{"formula": "BaZn2As2", "sg": "P-3m1, #164", "case": "absolute temperature 300 K", "xc": "r²SCAN", "lattice heat conductivity [W/(m K)]": 4.1, "κ_lat without phonon-isotope scattering [W/(m K)]": 4.1, "lattice thermal conductivity κ_L for 100 nm grains [W/(m K)]": 2.7, "phonon thermal diffusivity [mm²/s]": 2.5, "heat capacity at constant volume (C_v) [MJ/(m³ K)]": 1.66, "mode-heat-capacity-weighted average anharmonic linewidth as a percentage of frequency": 2.3}
{"formula": "In7GaO12", "sg": "C2/c", "case": "at 300 K", "xc": "r²SCAN", "lattice heat conductivity [W/(m K)]": 9.1, "κ_lat without phonon-isotope scattering [W/(m K)]": 9.1, "lattice thermal conductivity κ_L for 100 nm grains [W/(m K)]": 5.1, "phonon thermal diffusivity [mm²/s]": 3.5, "heat capacity at constant volume (C_v) [MJ/(m³ K)]": 2.59, "mode-heat-capacity-weighted average anharmonic linewidth as a percentage of frequency": 2.0}
{"formula": "MgPSeS2", "sg": "C2/m, #12", "case": "absolute temperature 600 K", "xc": "r2SCAN+rVV10", "κ_L along a [W/(m K)]": 4.0, "lattice thermal conductivity κ_l in the b direction [W/(m K)]": 3.8, "phonon thermal conductivity parallel to c [W/(m K)]": 1.1}
{"formula": "MgCdSn2P4", "sg": "I-4, #82", "case": "absolute temperature 300 K", "xc": "r2SCAN+rVV10", "κ_L along a [W/(m K)]": 14, "lattice thermal conductivity κ_l in the b direction [W/(m K)]": 14, "phonon thermal conductivity parallel to c [W/(m K)]": 14}
{"formula": "Y2Te2S", "sg": "Ibam", "case": "at 300 K", "xc": "r2SCAN+rVV10", "κ_L along a [W/(m K)]": 1.7, "lattice thermal conductivity κ_l in the b direction [W/(m K)]": 2.1, "phonon thermal conductivity parallel to c [W/(m K)]": 1.7}
{"formula": "Sr4SbAsO", "sg": "I4mm, #107", "case": "absolute temperature 600 K", "xc": "r2SCAN+rVV10", "κ_L along a [W/(m K)]": 1.1, "lattice thermal conductivity κ_l in the b direction [W/(m K)]": 1.1, "phonon thermal conductivity parallel to c [W/(m K)]": 0.84}
{"formula": "CeEr3S6", "sg": "P2_1/m, #11", "case": "absolute temperature 300 K", "xc": "r²SCAN", "κ_L along a [W/(m K)]": 2.5, "lattice thermal conductivity κ_l in the b direction [W/(m K)]": 4.4, "phonon thermal conductivity parallel to c [W/(m K)]": 3.3}
{"formula": "ZnMnCr4S8", "sg": "F-43m, #216", "case": "absolute temperature 300 K", "xc": "r²SCAN", "lattice heat conductivity [W/(m K)]": 17, "κ_lat without phonon-isotope scattering [W/(m K)]": 17, "lattice thermal conductivity κ_L for 100 nm grains [W/(m K)]": 7.3, "phonon thermal diffusivity [mm²/s]": 8.5, "heat capacity at constant volume (C_v) [MJ/(m³ K)]": 2.02, "mode-heat-capacity-weighted average anharmonic linewidth as a percentage of frequency": 0.61}
{"formula": "La2NTeF", "sg": "I-4m2, #119", "case": "absolute temperature 600 K", "xc": "r²SCAN", "κ_L along a [W/(m K)]": 2.4, "lattice thermal conductivity κ_l in the b direction [W/(m K)]": 2.4, "phonon thermal conductivity parallel to c [W/(m K)]": 0.99}
{"formula": "YPSe2S2", "sg": "P-1, #2", "case": "absolute temperature 300 K", "xc": "r2SCAN+rVV10", "lattice heat conductivity [W/(m K)]": 2.1, "κ_lat without phonon-isotope scattering [W/(m K)]": 2.2, "lattice thermal conductivity κ_L for 100 nm grains [W/(m K)]": 1.5, "phonon thermal diffusivity [mm²/s]": 1.4, "heat capacity at constant volume (C_v) [MJ/(m³ K)]": 1.48, "mode-heat-capacity-weighted average anharmonic linewidth as a percentage of frequency": 1.5}
{"formula": "NiSi(BO3)2", "sg": "R-3, #148", "case": "absolute temperature 600 K", "xc": "r2SCAN+U", "lattice heat conductivity [W/(m K)]": 11, "κ_lat without phonon-isotope scattering [W/(m K)]": 11, "lattice thermal conductivity κ_L for 100 nm grains [W/(m K)]": 8.3, "phonon thermal diffusivity [mm²/s]": 2.6, "heat capacity at constant volume (C_v) [MJ/(m³ K)]": 4.20, "mode-heat-capacity-weighted average anharmonic linewidth as a percentage of frequency": 1.8}
{"formula": "ZrOSe", "sg": "P2_13, #198", "case": "absolute temperature 600 K", "xc": "r²SCAN", "lattice heat conductivity [W/(m K)]": 4.0, "κ_lat without phonon-isotope scattering [W/(m K)]": 4.1, "lattice thermal conductivity κ_L for 100 nm grains [W/(m K)]": 3.0, "phonon thermal diffusivity [mm²/s]": 1.7, "heat capacity at constant volume (C_v) [MJ/(m³ K)]": 2.39, "mode-heat-capacity-weighted average anharmonic linewidth as a percentage of frequency": 1.6}